{"compound": "tetragonal Sr2TiPd4Sb3", "space_group": "P-4m2, No. 115", "method": "r²SCAN", "plasma frequency ωp [eV]": 2.67, "root mean square (RMS) electron velocity on the Fermi surface [×10⁵ m/s]": 3.54, "figure of merit ρ0λ [×10⁻¹⁶ Ω m²]": 26.4, "lowest plasma frequency ωp [eV]": 1.84, "max. plasma freq. [eV]": 3.00, "product of resistivity and electron mean free path along the most favourable axis [×10⁻¹⁶ Ω m²]": 21.6}
{"compound": "cubic ScHfRhIr", "space_group": "F-43m, No. 216", "method": "r²SCAN", "plasma frequency ωp [eV]": 5.57, "root mean square (RMS) electron velocity on the Fermi surface [×10⁵ m/s]": 5.84, "figure of merit ρ0λ [×10⁻¹⁶ Ω m²]": 9.82}
{"compound": "tetragonal Cr5Os", "space_group": "P4/mmm, No. 123", "method": "r²SCAN", "plasma frequency ωp [eV]": 2.85, "root mean square (RMS) electron velocity on the Fermi surface [×10⁵ m/s]": 2.83, "figure of merit ρ0λ [×10⁻¹⁶ Ω m²]": 19.6, "lowest plasma frequency ωp [eV]": 2.26, "max. plasma freq. [eV]": 3.10, "product of resistivity and electron mean free path along the most favourable axis [×10⁻¹⁶ Ω m²]": 17.2}
{"compound": "CuPtAsSe2", "space_group": "Cmc21", "method": "r²SCAN", "plasma frequency ωp [eV]": 1.29, "root mean square (RMS) electron velocity on the Fermi surface [×10⁵ m/s]": 3.72, "figure of merit ρ0λ [×10⁻¹⁶ Ω m²]": 117, "lowest plasma frequency ωp [eV]": 1.02, "max. plasma freq. [eV]": 1.53, "product of resistivity and electron mean free path along the most favourable axis [×10⁻¹⁶ Ω m²]": 89.1}
{"compound": "orthorhombic Ag4AuZn3", "space_group": "Pmm2, No. 25", "method": "r²SCAN", "plasma frequency ωp [eV]": 7.60, "root mean square (RMS) electron velocity on the Fermi surface [×10⁵ m/s]": 12.0, "figure of merit ρ0λ [×10⁻¹⁶ Ω m²]": 10.7, "lowest plasma frequency ωp [eV]": 7.09, "max. plasma freq. [eV]": 8.31, "product of resistivity and electron mean free path along the most favourable axis [×10⁻¹⁶ Ω m²]": 9.43}
{"compound": "La2Pt4AgSn3", "space_group": "P-4m2", "method": "r²SCAN", "plasma frequency ωp [eV]": 4.04, "root mean square (RMS) electron velocity on the Fermi surface [×10⁵ m/s]": 5.20, "figure of merit ρ0λ [×10⁻¹⁶ Ω m²]": 17.1, "lowest plasma frequency ωp [eV]": 2.70, "max. plasma freq. [eV]": 4.56, "product of resistivity and electron mean free path along the most favourable axis [×10⁻¹⁶ Ω m²]": 13.7}
{"compound": "monoclinic Pd5TeSe12", "space_group": "C2/m, No. 12", "method": "r2SCAN+rVV10", "plasma frequency ωp [eV]": 1.08, "root mean square (RMS) electron velocity on the Fermi surface [×10⁵ m/s]": 2.53, "figure of merit ρ0λ [×10⁻¹⁶ Ω m²]": 115, "lowest plasma frequency ωp [eV]": 1.02, "max. plasma freq. [eV]": 1.16, "product of resistivity and electron mean free path along the most favourable axis [×10⁻¹⁶ Ω m²]": 101}
{"compound": "Ti3Nb2Rh2", "space_group": "I4/mmm", "method": "r²SCAN", "plasma frequency ωp [eV]": 4.02, "root mean square (RMS) electron velocity on the Fermi surface [×10⁵ m/s]": 3.73, "figure of merit ρ0λ [×10⁻¹⁶ Ω m²]": 11.9, "lowest plasma frequency ωp [eV]": 2.18, "max. plasma freq. [eV]": 4.68, "product of resistivity and electron mean free path along the most favourable axis [×10⁻¹⁶ Ω m²]": 8.90}
{"compound": "tetragonal Dy2Pd2Cd", "space_group": "P4/mbm, No. 127", "method": "r²SCAN", "plasma frequency ωp [eV]": 3.95, "root mean square (RMS) electron velocity on the Fermi surface [×10⁵ m/s]": 4.36, "figure of merit ρ0λ [×10⁻¹⁶ Ω m²]": 15.5, "lowest plasma frequency ωp [eV]": 3.45, "max. plasma freq. [eV]": 4.17, "product of resistivity and electron mean free path along the most favourable axis [×10⁻¹⁶ Ω m²]": 15.1}
{"compound": "orthorhombic Ni14IrPt", "space_group": "Amm2, No. 38", "method": "r²SCAN", "plasma frequency ωp [eV]": 4.70, "root mean square (RMS) electron velocity on the Fermi surface [×10⁵ m/s]": 2.99, "figure of merit ρ0λ [×10⁻¹⁶ Ω m²]": 8.54, "lowest plasma frequency ωp [eV]": 3.94, "max. plasma freq. [eV]": 5.36, "product of resistivity and electron mean free path along the most favourable axis [×10⁻¹⁶ Ω m²]": 6.63}
{"compound": "monoclinic La6As2P3Te", "space_group": "C2/m, No. 12", "method": "r2SCAN+rVV10", "plasma frequency ωp [eV]": 2.69, "root mean square (RMS) electron velocity on the Fermi surface [×10⁵ m/s]": 6.12, "figure of merit ρ0λ [×10⁻¹⁶ Ω m²]": 42.5, "lowest plasma frequency ωp [eV]": 2.44, "max. plasma freq. [eV]": 2.90, "product of resistivity and electron mean free path along the most favourable axis [×10⁻¹⁶ Ω m²]": 37.2}
{"compound": "rhombohedral CaAg4Ga2", "space_group": "R-3m, No. 166", "method": "r²SCAN", "plasma frequency ωp [eV]": 5.77, "root mean square (RMS) electron velocity on the Fermi surface [×10⁵ m/s]": 8.84, "figure of merit ρ0λ [×10⁻¹⁶ Ω m²]": 13.6, "lowest plasma frequency ωp [eV]": 4.43, "max. plasma freq. [eV]": 6.34, "product of resistivity and electron mean free path along the most favourable axis [×10⁻¹⁶ Ω m²]": 11.7}
{"compound": "Sr3Ag2As4", "space_group": "C2/m", "method": "r2SCAN+rVV10", "plasma frequency ωp [eV]": 1.69, "root mean square (RMS) electron velocity on the Fermi surface [×10⁵ m/s]": 4.81, "figure of merit ρ0λ [×10⁻¹⁶ Ω m²]": 96.7, "lowest plasma frequency ωp [eV]": 0.49, "max. plasma freq. [eV]": 2.56, "product of resistivity and electron mean free path along the most favourable axis [×10⁻¹⁶ Ω m²]": 48.9}
{"compound": "monoclinic La6As5Te", "space_group": "C2/m, No. 12", "method": "r2SCAN+rVV10", "plasma frequency ωp [eV]": 2.70, "root mean square (RMS) electron velocity on the Fermi surface [×10⁵ m/s]": 6.20, "figure of merit ρ0λ [×10⁻¹⁶ Ω m²]": 42.5, "lowest plasma frequency ωp [eV]": 2.57, "max. plasma freq. [eV]": 2.83, "product of resistivity and electron mean free path along the most favourable axis [×10⁻¹⁶ Ω m²]": 38.5}
{"compound": "orthorhombic VCr2", "space_group": "Cmcm, No. 63", "method": "r²SCAN", "plasma frequency ωp [eV]": 4.60, "root mean square (RMS) electron velocity on the Fermi surface [×10⁵ m/s]": 3.94, "figure of merit ρ0λ [×10⁻¹⁶ Ω m²]": 10.3, "lowest plasma frequency ωp [eV]": 3.28, "max. plasma freq. [eV]": 5.40, "product of resistivity and electron mean free path along the most favourable axis [×10⁻¹⁶ Ω m²]": 7.10}
{"compound": "thiospinel CuTi2S4", "method": "r²SCAN", "plasma frequency ωp [eV]": 2.32, "root mean square (RMS) electron velocity on the Fermi surface [×10⁵ m/s]": 2.87, "figure of merit ρ0λ [×10⁻¹⁶ Ω m²]": 27.3, "spin polarisation of the current [%]": 48}
{"compound": "BaP15", "space_group": "P-1", "method": "r2SCAN+rVV10", "plasma frequency ωp [eV]": 1.19, "root mean square (RMS) electron velocity on the Fermi surface [×10⁵ m/s]": 1.97, "figure of merit ρ0λ [×10⁻¹⁶ Ω m²]": 76.7, "lowest plasma frequency ωp [eV]": 0.94, "max. plasma freq. [eV]": 1.43, "product of resistivity and electron mean free path along the most favourable axis [×10⁻¹⁶ Ω m²]": 55.5}
{"compound": "orthorhombic BaPdPtAl5", "space_group": "Imm2, No. 44", "method": "r²SCAN", "plasma frequency ωp [eV]": 4.68, "root mean square (RMS) electron velocity on the Fermi surface [×10⁵ m/s]": 7.60, "figure of merit ρ0λ [×10⁻¹⁶ Ω m²]": 18.4, "lowest plasma frequency ωp [eV]": 3.82, "max. plasma freq. [eV]": 5.67, "product of resistivity and electron mean free path along the most favourable axis [×10⁻¹⁶ Ω m²]": 13.0}
{"compound": "monoclinic HfAu5", "space_group": "C2/m, No. 12", "method": "r²SCAN", "plasma frequency ωp [eV]": 5.10, "root mean square (RMS) electron velocity on the Fermi surface [×10⁵ m/s]": 6.61, "figure of merit ρ0λ [×10⁻¹⁶ Ω m²]": 13.3, "lowest plasma frequency ωp [eV]": 4.60, "max. plasma freq. [eV]": 5.78, "product of resistivity and electron mean free path along the most favourable axis [×10⁻¹⁶ Ω m²]": 11.0}
{"compound": "hexagonal Th7Ir3", "space_group": "P6_3mc, No. 186", "method": "r²SCAN", "plasma frequency ωp [eV]": 1.98, "root mean square (RMS) electron velocity on the Fermi surface [×10⁵ m/s]": 1.95, "figure of merit ρ0λ [×10⁻¹⁶ Ω m²]": 26.8, "lowest plasma frequency ωp [eV]": 1.86, "max. plasma freq. [eV]": 2.04, "product of resistivity and electron mean free path along the most favourable axis [×10⁻¹⁶ Ω m²]": 25.8}
{"compound": "orthorhombic LiPaZrS4", "space_group": "Imma, No. 74", "method": "r²SCAN", "plasma frequency ωp [eV]": 1.42, "root mean square (RMS) electron velocity on the Fermi surface [×10⁵ m/s]": 2.03, "figure of merit ρ0λ [×10⁻¹⁶ Ω m²]": 53.3, "lowest plasma frequency ωp [eV]": 1.00, "max. plasma freq. [eV]": 2.00, "product of resistivity and electron mean free path along the most favourable axis [×10⁻¹⁶ Ω m²]": 29.3}
{"compound": "orthorhombic La3Ag4Sn4", "space_group": "Immm, No. 71", "method": "r²SCAN", "plasma frequency ωp [eV]": 2.73, "root mean square (RMS) electron velocity on the Fermi surface [×10⁵ m/s]": 5.50, "figure of merit ρ0λ [×10⁻¹⁶ Ω m²]": 38.2, "lowest plasma frequency ωp [eV]": 2.13, "max. plasma freq. [eV]": 3.38, "product of resistivity and electron mean free path along the most favourable axis [×10⁻¹⁶ Ω m²]": 26.4}
{"compound": "Ca2Ni3Ga9", "space_group": "C2/c", "method": "r²SCAN", "plasma frequency ωp [eV]": 3.37, "root mean square (RMS) electron velocity on the Fermi surface [×10⁵ m/s]": 6.31, "figure of merit ρ0λ [×10⁻¹⁶ Ω m²]": 28.4, "lowest plasma frequency ωp [eV]": 2.76, "max. plasma freq. [eV]": 3.66, "product of resistivity and electron mean free path along the most favourable axis [×10⁻¹⁶ Ω m²]": 24.1}
{"compound": "tetragonal Ta5Ga2Ge", "space_group": "I4/mcm, No. 140", "method": "r²SCAN", "plasma frequency ωp [eV]": 3.27, "root mean square (RMS) electron velocity on the Fermi surface [×10⁵ m/s]": 4.08, "figure of merit ρ0λ [×10⁻¹⁶ Ω m²]": 20.1, "lowest plasma frequency ωp [eV]": 3.23, "max. plasma freq. [eV]": 3.36, "product of resistivity and electron mean free path along the most favourable axis [×10⁻¹⁶ Ω m²]": 19.8}
{"compound": "rhombohedral MnSe2", "space_group": "R-3m, No. 166", "method": "r2SCAN+rVV10", "plasma frequency ωp [eV]": 1.96, "root mean square (RMS) electron velocity on the Fermi surface [×10⁵ m/s]": 3.56, "figure of merit ρ0λ [×10⁻¹⁶ Ω m²]": 48.0, "lowest plasma frequency ωp [eV]": 1.71, "max. plasma freq. [eV]": 2.07, "product of resistivity and electron mean free path along the most favourable axis [×10⁻¹⁶ Ω m²]": 43.2}
{"compound": "trigonal Ag5Pb2O6", "space_group": "P-31m, No. 162", "method": "r²SCAN", "plasma frequency ωp [eV]": 2.43, "root mean square (RMS) electron velocity on the Fermi surface [×10⁵ m/s]": 6.02, "figure of merit ρ0λ [×10⁻¹⁶ Ω m²]": 49.8, "lowest plasma frequency ωp [eV]": 1.96, "max. plasma freq. [eV]": 2.64, "product of resistivity and electron mean free path along the most favourable axis [×10⁻¹⁶ Ω m²]": 42.1}
{"compound": "orthorhombic DyMnB4", "space_group": "Pbam, No. 55", "method": "r²SCAN", "plasma frequency ωp [eV]": 1.69, "root mean square (RMS) electron velocity on the Fermi surface [×10⁵ m/s]": 2.05, "figure of merit ρ0λ [×10⁻¹⁶ Ω m²]": 38.6, "lowest plasma frequency ωp [eV]": 1.36, "max. plasma freq. [eV]": 1.92, "product of resistivity and electron mean free path along the most favourable axis [×10⁻¹⁶ Ω m²]": 31.0}
{"compound": "orthorhombic ScZrCo10", "space_group": "Pmmm, No. 47", "method": "r²SCAN", "plasma frequency ωp [eV]": 3.87, "root mean square (RMS) electron velocity on the Fermi surface [×10⁵ m/s]": 2.98, "figure of merit ρ0λ [×10⁻¹⁶ Ω m²]": 12.7, "lowest plasma frequency ωp [eV]": 3.48, "max. plasma freq. [eV]": 4.46, "product of resistivity and electron mean free path along the most favourable axis [×10⁻¹⁶ Ω m²]": 11.3}
{"compound": "orthorhombic CeRhGe", "space_group": "Pnma, No. 62", "method": "r²SCAN", "plasma frequency ωp [eV]": 2.34, "root mean square (RMS) electron velocity on the Fermi surface [×10⁵ m/s]": 1.81, "figure of merit ρ0λ [×10⁻¹⁶ Ω m²]": 22.5, "lowest plasma frequency ωp [eV]": 2.19, "max. plasma freq. [eV]": 2.52, "product of resistivity and electron mean free path along the most favourable axis [×10⁻¹⁶ Ω m²]": 21.3}
{"compound": "monoclinic La3Ni4Ga7", "space_group": "C2/m, No. 12", "method": "r²SCAN", "plasma frequency ωp [eV]": 3.02, "root mean square (RMS) electron velocity on the Fermi surface [×10⁵ m/s]": 3.38, "figure of merit ρ0λ [×10⁻¹⁶ Ω m²]": 19.9, "lowest plasma frequency ωp [eV]": 2.23, "max. plasma freq. [eV]": 3.54, "product of resistivity and electron mean free path along the most favourable axis [×10⁻¹⁶ Ω m²]": 15.1}
{"compound": "tetragonal Sr2MgNi3As4", "space_group": "P-4m2, No. 115", "method": "r²SCAN", "plasma frequency ωp [eV]": 3.32, "root mean square (RMS) electron velocity on the Fermi surface [×10⁵ m/s]": 4.48, "figure of merit ρ0λ [×10⁻¹⁶ Ω m²]": 20.8, "lowest plasma frequency ωp [eV]": 2.18, "max. plasma freq. [eV]": 3.77, "product of resistivity and electron mean free path along the most favourable axis [×10⁻¹⁶ Ω m²]": 16.3}
{"compound": "trigonal BaCaZn2Ga2", "space_group": "P-3m1, No. 164", "method": "r²SCAN", "plasma frequency ωp [eV]": 3.61, "root mean square (RMS) electron velocity on the Fermi surface [×10⁵ m/s]": 5.66, "figure of merit ρ0λ [×10⁻¹⁶ Ω m²]": 23.0, "lowest plasma frequency ωp [eV]": 3.29, "max. plasma freq. [eV]": 3.75, "product of resistivity and electron mean free path along the most favourable axis [×10⁻¹⁶ Ω m²]": 21.4}